DFT results

bare zinc-blende ZnS(110), Br atom (bonded to Zn of the surface; accepting an H bond from S) of reacted HBr (split into Br (on Zn) and H (on S)), coverage 0.82 per nm² by r2SCAN ΔSCF on r2SCAN+rVV10 geometries (remark: not checked against measurements; other products may be lower) → EB(Br 3d5/2) − EB(Br 3d5/2, Br bonded to H in HBr gas) -3.73 eV, Br 3d5/2 binding-energy shift excluding final-state relaxation, relative to Br bound to H in gaseous HBr -1.06 eV, screening contribution to the Br 3d5/2 binding energy shift with respect to Br bound to H in gaseous HBr -2.67 eV
bare Mo(110) slab, Br atom (in BrSi; bonded to Si) of reacted SiBr4 (split into BrSi (on Mo) and 3 × Br (on Mo)), at a coverage of 0.89/nm² by RPBE ΔSCF on r2SCAN+rVV10 geometries (remark: not checked against measurements; other products may be lower; a charge-transfer final state, so the main line may lie higher) → Br 3d5/2 BE shift (after adding the work function of the surface without adsorbates, reference: Br attached to Si in SiBr4 vapor) -2.94 eV
AlN(0001) with 3/4 ML of F (1 ML = one per top-layer Al atom), Br atom (bonded to H, and to Al of the surface; donating an H bond to F) of intact adsorbed HBr, at a coverage of 1.00/nm² by PBEsol ΔSCF on r2SCAN+rVV10 geometries (remark: not checked against measurements; the slab has an unscreened polarization field; at best metastable, as a reacted form is lower; a bond of the surface opens) → EB(Br 3d5/2) − EB(Br 3d5/2, Br bonded to H in HBr gas) -0.58 eV
hydroxylated monoclinic HfO2 (-111) facet with 2.3 terminal OH and 2.3 μ-OH groups per nm², Br atom (in Br3Si; bonded to Si) of reacted SiBr4 (split into Br3Si (on Hf and O) and Br (on Hf)), at a coverage of 0.76/nm² by HSE06 ΔSCF on r2SCAN+rVV10 geometries (remark: not checked against measurements; other products may be lower) → EB(Br 3d5/2) − EB(Br 3d5/2, Br bonded to Si in SiBr4 gas) -2.65 eV